When BaZnTi2O6 [C2/c] is calculated with HSE06 hybrid DFT, the electronic permittivity is 3.53, the refractive index is 1.88, the birefringence is 0.075, the reflectance below the gap is 0.093 and the electronic polarisability is 16.8 Å³ per formula unit.

When Sr(NH2)2 (strontium amide) [P21/c] is calculated with r2SCAN meta-GGA, the mean phonon frequency (Sr) is 123 cm-1, the mean phonon frequency (N) is 401 cm-1 and the mean phonon frequency (H) is 1531 cm-1.

We ran r2SCAN meta-GGA on SrMgIn3 [I-4m2] and found that its mean phonon frequency (Sr) is 84 cm-1, its mean phonon frequency (Mg) is 189 cm-1 and its mean phonon frequency (In) is 98 cm-1.

We ran r²SCAN+SOC on conduction-band electrons in CuAl3Se5 [P1] and found that its Seebeck coefficient at 600 K (doping 1e+18 per cm³) is -462 μV/K, its Seebeck coefficient at 600 K (doping 1e+19 per cm³) is -282 μV/K, its Seebeck coefficient at 600 K (doping 1e+20 per cm³) is -162 μV/K and its Seebeck coefficient at 600 K (doping 1e+21 per cm³) is -55 μV/K.

We ran r²SCAN+SOC on conduction-band electrons in CaGeF6 [Fm-3m] and found that its Seebeck coefficient at 600 K (doping 1e+18 per cm³) is -533 μV/K, its Seebeck coefficient at 600 K (doping 1e+19 per cm³) is -336 μV/K, its Seebeck coefficient at 600 K (doping 1e+20 per cm³) is -154 μV/K and its Seebeck coefficient at 600 K (doping 1e+21 per cm³) is -42 μV/K.

We ran HSE06+SOC on conduction-band electrons in monoclinic silver antimony sulfide [C2/c] and found that its Seebeck coefficient at 600 K (doping 1e+18 per cm³) is -607 μV/K, its Seebeck coefficient at 600 K (doping 1e+19 per cm³) is -409 μV/K, its Seebeck coefficient at 600 K (doping 1e+20 per cm³) is -216 μV/K and its Seebeck coefficient at 600 K (doping 1e+21 per cm³) is -49 μV/K.

We ran r²SCAN+rVV10 on Mn2TeS6 [C2/m] (for T = 600 K) and found that its cubic forces at classical thermal displacements percent of harmonic is 23, its four phonon percent of heat carrying phonons scattering is 12 and its tunnelling percent of conductivity is 5.

We ran r2SCAN meta-GGA on hilgardite-1A (Ca2B5O9Cl·H2O) (remark: signs depend on the cell's orientation) and found that its electrons' part of the Pockels coefficient (r51) is -0.42 pm/V, its electrons' part of the Pockels coefficient (r61) is 0.16 pm/V, its electrons' part of the Pockels coefficient (r13) is -0.40 pm/V, its electrons' part of the Pockels coefficient (r42) is -0.18 pm/V, its electrons' part of the Pockels coefficient (r11) is -0.34 pm/V and its electrons' part of the Pockels coefficient (r23) is -0.17 pm/V.